Calculated properties

When interstitial Cl in IrSi [Pnma] (another low site, Cl next to 2 Si and 3 Ir, host Si displaced off the lattice sites, 0.74 Å from the nearest ideal Si site) is calculated with r2SCAN meta-GGA, the shortest Cl-Si distance is 2.21 Å and the shortest Cl-Ir distance is 2.24 Å.